PhSH adsorbed on hydroxylated monoclinic HfO2(-111), with 2.3 terminal OH and 2.3 bridging OH per nm² (intact molecule, surface coverage 0.76 nm^-2) was studied in r2SCAN+rVV10, where its shortest bond from adsorbate S to surface Hf equals 2.88 angstrom, its closest H···O hydrogen-bonding contact, adsorbate S-H as donor equals 1.74 angstrom and its largest change in sulfur-hydrogen bond length on adsorption equals 0.049 angstrom.